formula & space group & functional & result \\
\hline
Mo$_2$Ni$_5$Pt$_5$ & C2/m, No. 12 & DFT-r2SCAN & occupation n_4d per Mo atom 5.2; occupied Mo 4d band centre relative to E$_F$ -3.63 eV; occupation n_3d per Ni atom 8.8; occupied Ni 3d band centre relative to E$_F$ -1.80 eV; occupation n_5d per Pt atom 8.9; occupied Pt 5d band centre relative to E$_F$ -4.23 eV \\
CrLiO$_7$V$_2$ & C2, No. 5 & r2SCAN+U & E_above_hull 0.0 meV per atom; density 3.51 g/cm3 \\
SnTiZr$_2$ & P4/mmm, No. 123 & DFT-r2SCAN & Fermi-level DOS projected onto Zr 4d orbitals (per eV per Zr atom) 0.96; Fermi-level DOS projected onto Ti 3d orbitals (per eV per Ti atom) 0.91; Fermi-level DOS projected onto Sn 5s orbitals (per eV per Sn atom) 0.014; Fermi-level DOS projected onto Sn 5p orbitals (per eV per Sn atom) 0.29 \\
ClNpO & R$\bar{3}$m, No. 166 & r2SCAN+rVV10 & electron DOS effective mass 3.6 mₑ; effective density of states in the conduction band at room temperature 1.7e+20 cm⁻³; energy offset of the next same-spin conduction band 0.29 eV; hole effective mass 10 mₑ; m$_h$* (DOS) 9.3 mₑ; N$_V$ (300 K) 7.2e+20 cm⁻³ \\